As3Pb2Sn2 [R-3m] by rev-vdW-DF2 => formation energy per atom -0.09 eV/atom
InTi [P4/mmm] by r2SCAN => formation energy per atom -0.27 eV/atom
Ba4BiSbO [I4mm] by r²SCAN+rVV10 => formation energy per atom -1.77 eV/atom
Nb2Te [P4/nmm] by r²SCAN+D4 => formation energy per atom -0.35 eV/atom
Na2SiS3 [Cmc21] by r2SCAN => formation energy per atom -1.16 eV/atom
hexagonal Ge2Sb2Te5 by HSE06+D3 => formation energy per atom -0.09 eV/atom; vs measured: formation enthalpy -96.16 kJ/mol, or -0.1107 eV/atom (layered tetradymite-like, 298 K, silver-saturated, extrapolated from 455-505 K, EMF of galvanic cells)
Cl3GeIn [R3c] by r2SCAN => formation energy per atom -0.93 eV/atom
Fe8Pt [I4/mmm] by r2SCAN => formation energy per atom -0.11 eV/atom
OI-HfO2 by HSE06+D3 => formation energy per atom -3.68 eV/atom; vs measured: HfO2 (hafnia): formation enthalpy -1113 kJ/mol (298.15 K)
BaMg2O3 [Immm] by r2SCAN => formation energy per atom -2.85 eV/atom
Al6Fe5 [I4/mmm] by r2SCAN => formation energy per atom -0.20 eV/atom
CaN6 [Fddd] by r2SCAN => formation energy per atom -0.20 eV/atom; vs measured: formation enthalpy 0.0217 eV/atom (298 K)